Simulation summary

With HSE06 ΔSCF on r²SCAN geometries, we obtain for the O atom (of those within 4 Å) whose 1s level changes most at an O vacancy (charge +2) in amorphous In-Zn-O with In:Zn = 1:2 (remark: not checked against measurements; a learned potential made the glass; without the cell's charged background, about 0.2 eV higher per unit of positive charge; some sites aren't minima in HSE06; some sites include a lasting rearrangement of the glass) an average O 1s binding energy shift of 31 sites with respect to the O average in the defect-free film of 0.33 eV, a lowest O 1s core-level shift among 31 sites, relative to the mean O 1s binding energy of the defect-free film of -0.90 eV, a shift in O 1s core-electron binding energy (ΔCEBE) from the O average of the film without defects, maximum of 31 sites of 1.04 eV, a mean core-level binding-energy shift ΔE<sub>B</sub> of O 1s (3 sites bonded to 2 In and 1 Zn, zero at the O average of the defect-free film) of -0.04 eV, a mean core-level binding-energy shift ΔE<sub>B</sub> of O 1s (8 sites bonded to 2 In and 2 Zn, zero at the O average of the defect-free film) of 0.31 eV and a mean core-level binding-energy shift ΔE<sub>B</sub> of O 1s (10 sites bonded to 1 In and 3 Zn, zero at the O average of the defect-free film) of 0.48 eV.